Computed values

Within DFT (PBEsol), silver rubidium gallium fluoride (AgRb<sub>2</sub>GaF<sub>6</sub>) (space group P-3m1) is found to have a lowest ω<sub>opt</sub>(Γ) (< 0 if imaginary) of 44.77 1/cm, an orientationally averaged electronic relative permittivity ε<sub>r</sub>,∞ of 2.156, a n<sub>∞</sub> (orientational average) of 1.468 and a birefringence (n<sub>e</sub> − n<sub>o</sub>) of 0.051. InGaSe2Te (space group Cm) (-2.25% biaxial strain in the (001) plane) was studied in r2SCAN+D3(BJ), where its lowest ω<sub>opt</sub>(Γ) (< 0 if imaginary) equals 14.23 1/cm. Cu3 Nb1 Ru3 Ta2 Ti3 (space group Cmm2) was studied in HSE06 hybrid DFT, where its lowest ω<sub>opt</sub>(Γ) (< 0 if imaginary) equals 73.80 1/cm. Within SevenNet-l3i5 (machine-learned potential), barium palladium zinc arsenide (BaPdZnAs<sub>2</sub>) (space group I-4m2) is found to have a lowest ω<sub>opt</sub>(Γ) (< 0 if imaginary) of -39.81 1/cm.